HSEsol predicts that tetragonal Ca5Te4S (space group I-4m2, No. 119) has a volume of 37.3 Å³ per atom.